DFT results

aqueous conversion of [Cu(S2O3)(H2O)3]⁻ (roughly seesaw, singlet, ligand bound by 1 S) to [Cu(S2O3)(H2O)]⁻ (linear, singlet, ligand bound by 1 S), balanced by liquid water; ligand, in any protonation state: thiosulfate; LC-ωPBE-D3(BJ)/SMD//B3LYP-D4 with no outer waters (remark: not checked against measurements); Gibbs energy change under standard-state conditions at 25 °C: -8.3 kJ mol⁻¹
amorphous In-Ga-Zn-O (In:Ga:Zn = 4:2:3), In atom (bonded to 6 O; 3.03 Å from the defect) at interstitial H (charge +1; as a hydroxyl; nearest metals Zn at 2.4 Å, In at 2.4 Å, In at 2.7 Å, In at 2.8 Å and In at 3.0 Å); DFT (r2SCAN) (remark: such values missed their lab check, which had only other elements; a learned potential made the glass; the sign means little, as η is near 1); ¹¹⁵In quadrupole coupling C_Q (eQV_zz/h): -137 MHz; η_Q: 0.94
the aqueous cleavage of the Si-C bond of Si(NH2)3-CH2SiH3 (a cluster model of SiCN) by water, 3 further explicit waters, in pure water, associative path; ωB97M-V/SMD//B3LYP-D4 (remark: this method missed its lab check; the change with temperature is unreliable; probably overstates the barrier, as another protonated group would leave first); Gibbs free energy barrier at 80 °C (largest rise from the reactants or any preceding minimum, including off-path minima): 133.2 kJ mol⁻¹; log10(k_Eyring/s⁻¹) per bond at 80 °C in pure water: -6.8; Gibbs free energy barrier at 160 °C (largest rise from the reactants or any preceding minimum, including off-path minima): 136.2 kJ mol⁻¹; log10(k_Eyring/s⁻¹) per bond at 160 °C in pure water: -3.5
gas-phase dissociation GeH2(NH3)⁻ (in loosely held pieces) → GeH(NH3)⁻ (as loosely held pieces) + H; ωB97M-V//ωB97X-D3(BJ) (remark: not checked against measurements); reaction energy for dissociation at 0 K: 2.87 eV
In-Zn-O in the amorphous phase (In:Zn at. ratio 1:3), O atom (bonded to 1 In and 3 Zn; to 2 In and 2 Zn without the defect; 2.03 Å from the defect) at an O vacancy holding one H (charge -1; as H on metal; the missing O was bonded to 1 In and 3 Zn; nearest metals Zn at 1.5 Å, Zn at 2.0 Å, Zn at 2.1 Å, In at 2.1 Å and In at 3.5 Å); HSE06 on r2SCAN geometries (remark: such values missed their lab check; a learned potential made the glass; it may ionize in a larger cell; metals trap two of the electrons, and in HSE06 such forms are almost never as stable as charge +1); ¹⁷O QCC (C_Q): -0.91 MHz
gas-phase reaction WCl5(CO) → WCl5 + CO; r2SCAN-D4//PBE0-D3(BJ) (remark: this method missed its lab check; spin-orbit coupling is treated only roughly); enthalpy of bond dissociation at 298 K: 56.3 kJ mol⁻¹
In-Zn-O in the amorphous phase (In:Zn at. ratio 1:1), Zn atom (bonded to 4 O at 1.99 to 2.05 Å), defect-free, melt-quenched sample 3; HSE06 on r2SCAN geometries (remark: such values missed their lab check; a learned potential made the glass; the sign means little, as η is near 1); ⁶⁷Zn quadrupolar coupling constant C_Q: 21.5 MHz
bare Ru(0001), reaction RuO4 → RuO3* + O* at a full inhibitor layer of 3-hexyne (bound by hexyne → C6H9* + ½ H2; 3.2 per nm²), less one molecule per cell,, 1.57 nm² cell, gas at 10 Pa; transition-state theory on optB88-vdW//r2SCAN+rVV10 (remark: not checked against measurements; from a constrained structure, not a true saddle; other bonds change too; with estimated vibrations); decadic logarithm of the reverse reaction rate constant, k in s⁻¹, at 250 °C: -2.0
zinc telluride, substitutional gold impurity at the zinc site; r2SCAN+rVV10 with HSE06 band edges (remark: this method missed its lab check); maximum stable charge state, q_max: 0.00 e; lowest stable net charge: -1 e
Rh2B (Pnma, No. 62); RPBE//rev-vdW-DF2 (remark: not checked against measurements); harmonic ΔG of formation at 200 °C: -0.248 eV atom⁻¹; harmonic ΔG of formation at 300 °C: -0.253 eV atom⁻¹; harmonic ΔG of formation at 400 °C: -0.259 eV atom⁻¹
second transition state for Si–N bond cleavage by aqueous F⁻ in the SiBN cluster model Si(OH)3-NHBH2, 3 further explicit waters, etchant at 1 mol/L, associative path; at this point: Si-N breaks and H transfer; ωB97M-V/SMD//B3LYP-D4; Wiberg bond index (WBI) for the Si-N bond to the departing group: 0.12; IAO charge on the central Si atom: 1.96 e; IAO partial charge of the leaving nitrogen atom: -0.96 e
gas-phase reaction Al(acac)I2 → AlI2 + acac, acac: acetylacetonate; optB88-vdW//PBE0-D3(BJ) (remark: not checked against measurements); enthalpy change for the reaction at 298 K: 531.6 kJ mol⁻¹